Calculated properties

According to r²SCAN+rVV10//rev-vdW-DF2, the reaction Ir(acac)3* → Ir(CH3C(O)CC(CH3)O)(acac)2* + H* on Ir(211) predosed with 4.4 Al per nm² (1.82 nm² cell, acac: acetylacetonate) (remark: the same calculation in rev-vdW-DF2 missed its lab check on clean surfaces' barriers) has a barrier height from the adsorbed reactant to the transition state of 0.34 eV and a transition-state energy relative to the gas-phase reactant of -3.44 eV. According to optB88-vdW on rev-vdW-DF2 geometries, an ordered monolayer of the amine C18H39N (R-NH2 → RNH2*, R = octadecyl) on uncoated NiAl(110) substrate (molecular coverage 3.46 nm⁻², 2 per periodic cell) (remark: not checked against measurements) has an energy change per molecule on reaction of the gas with the uncoated surface (negative if energy is released) of -2.84 eV. According to r²SCAN+rVV10 with HSE06 band edges + a polaron self-interaction correction, Sc incorporated on the Mg sublattice (Sc(Mg)) in ordered Mg0.5Zn0.5Se (P-4m2) (alloy with ordered site occupancies, growth conditions best suited to forming the defect, μ_Sc − μ_Sc(elemental) = -2.46 eV, μ_Mg − μ_Mg(elemental) = -1.29 eV) (remark: not checked against measurements) has a defect formation energy at the valence band maximum (q = 0) of 1.44 eV. At the LAK on r²SCAN geometries level, a Ga atom (neighbours O at 1.80, 1.86, 1.86 and 1.87 Å; nearest metal Ga at 3.11 Å; 2.56 Å from the defect) at an O vacancy (charge +2; the missing O was bonded to 1 In and 2 Ga; nearest metals Ga at 2.6 Å, In at 2.6 Å, Ga at 2.8 Å, Ga at 3.0 Å and Ga at 3.2 Å) in In-Ga-Zn oxide (amorphous, 1:4:1 metal atomic ratio) (remark: such values missed their lab check; a learned potential made the glass) shows a quadrupole interaction constant C_Q of the ⁷¹Ga nucleus of -12.2 MHz and a η_Q of 0.27. According to ωB97M-V//r²SCAN+rVV10, the reaction H* + H* → H2(g) (recombinative desorption) at two bonded surface atoms (In-H and As-H) on otherwise clean GaAs(110) (1.35 nm² cell) (remark: not checked against measurements) has a reaction energy with products at infinite separation of 0.09 eV, a reaction energy ΔE before by-product desorption, products adsorbed of -0.03 eV and an E_des of the gaseous product of 0.12 eV. At the r²SCAN level, the V_O + 2H defect close to the Al2SiO5/GaN(0001) interface (0.8 Å inside the a-Al2SiO5 layer, measured from interface 1 with the Ga-face (0001) of GaN) (remark: one site in one model; a lower structure may be missing; not checked against measurements) shows an E_bind(2 H) referenced to free atoms, positive for binding, q = +2 for both initial and final states of 6.11 eV and a dissociation energy into 2 free H atoms, Fermi level at midgap of GaN of 6.11 eV. According to rev-vdW-DF2, the band of the O-C stretch of CH2 bonded to C and O (mixed with the rock of CH3 bonded to C; the 2nd highest in wavenumber of 3 such; one mode per cell) at the reacting site after the step O-H* + Hf(OEt)4 → O-Hf(OEt)3* + EtOH on OH-terminated α-cristobalite SiO2(101) with 4.9 single Si-OH groups per nm² (1.6 nm² supercell) (remark: such values missed their lab check in r2SCAN+rVV10; the product may have lower forms) has a band position (harmonic approximation) of 1097 cm⁻¹. At the HSE06 on r²SCAN geometries level, an O atom (bonded to 1 In and 3 Zn; 3.51 Å from the defect) at an O vacancy holding one H (charge -1; as H on metal; the missing O was bonded to 3 In; nearest metals In at 1.7 Å, In at 1.7 Å, In at 2.2 Å, Zn at 3.1 Å and Zn at 3.3 Å) in a-InGaZnO4 at a low density of 4.75 g/cm³ (remark: such values missed their lab check; a learned potential made the glass; it may ionize in a larger cell; metals trap two of the electrons, and in HSE06 such forms are almost never as stable as charge +1) shows a C_Q(¹⁷O) of -1.72 MHz.